Simulation summary

Q: What does r2SCAN meta-GGA give for YMgPt2Al2 [P-3m1]?
A: The electronic DOS at the Fermi energy is 0.46 per eV per atom.

Q: What does r2SCAN meta-GGA give for Sc3Co2IrSn3 [P-62m]?
A: The electronic DOS at the Fermi energy is 0.44 per eV per atom.

Task: estimate the r2SCAN meta-GGA result for NiIr2Pd [R-3m].
Answer: electronic DOS at the Fermi energy 1.06 per eV per atom

Task: estimate the r2SCAN meta-GGA result for Ca2MgAu4Sn3 [P-4m2].
Answer: electronic DOS at the Fermi energy 0.41 per eV per atom

Q: What does r2SCAN meta-GGA give for VMoAl [Cmcm]?
A: The electronic DOS at the Fermi energy is 0.43 per eV per atom.

Q: What does r2SCAN+rVV10 give for PdPtSe4 [C2/m]?
A: The electronic DOS at the Fermi energy is 0.31 per eV per atom.

Task: estimate the r2SCAN meta-GGA result for Sr2RhIrN2 [Pmmm].
Answer: electronic DOS at the Fermi energy 0.31 per eV per atom

Q: What does r2SCAN meta-GGA give for Mn13Ga9 [C2/m]?
A: The electronic DOS at the Fermi energy is 0.65 per eV per atom.

Task: estimate the r2SCAN meta-GGA result for Hf2Cr3Si4 [P21/c].
Answer: electronic DOS at the Fermi energy 0.31 per eV per atom

Q: What does r2SCAN meta-GGA give for Zr3CTe3 [P21/m]?
A: The electronic DOS at the Fermi energy is 0.27 per eV per atom.

Task: estimate the r2SCAN meta-GGA result for Sc2Ni4GaSi3 [P-4m2].
Answer: electronic DOS at the Fermi energy 0.56 per eV per atom

Q: What does r2SCAN meta-GGA give for Sr2IrAu3Ga4 [P-4m2]?
A: The electronic DOS at the Fermi energy is 0.46 per eV per atom.

Task: estimate the r2SCAN meta-GGA result for LuNi2B2 [C2/c].
Answer: electronic DOS at the Fermi energy 0.45 per eV per atom

Task: estimate the r2SCAN meta-GGA result for Ca3Pt4Cd8 [Fm-3m].
Answer: electronic DOS at the Fermi energy 0.45 per eV per atom

Q: What does r2SCAN meta-GGA give for Sc3AgN [Imma]?
A: The electronic DOS at the Fermi energy is 0.84 per eV per atom.

Task: estimate the r2SCAN meta-GGA result for La6Ni3Ag [P21/m].
Answer: electronic DOS at the Fermi energy 0.90 per eV per atom

Task: estimate the r2SCAN meta-GGA result for MnZn5 [Amm2].
Answer: electronic DOS at the Fermi energy 0.39 per eV per atom

Task: estimate the r2SCAN meta-GGA result for YCoB4 [I4/mmm].
Answer: electronic DOS at the Fermi energy 0.22 per eV per atom

Task: estimate the r2SCAN meta-GGA result for Ti4Ru3Zn [Pmmm].
Answer: electronic DOS at the Fermi energy 0.31 per eV per atom

Task: estimate the r2SCAN meta-GGA result for Ag5Zn2Sn [Immm].
Answer: electronic DOS at the Fermi energy 0.28 per eV per atom

Task: estimate the r2SCAN meta-GGA result for Mg5Al7O16 [P2/m].
Answer: electronic DOS at the Fermi energy 0.22 per eV per atom

Task: estimate the r2SCAN meta-GGA result for Fe2Pd6Ge [Fmmm].
Answer: electronic DOS at the Fermi energy 0.46 per eV per atom

Q: What does r2SCAN meta-GGA give for Hf2RhAl3 [R-3m]?
A: The electronic DOS at the Fermi energy is 0.63 per eV per atom.

Q: What does r2SCAN meta-GGA give for Mg2PtZn [Cmcm]?
A: The electronic DOS at the Fermi energy is 0.34 per eV per atom.